How well do first-principles methods describe Sr2InSbO6 (Fm-3m)?

Density
- calculated, DFT-r2SCAN: 6.24 g/cm³
- expt.: 6.34 g/cm³ (cubic)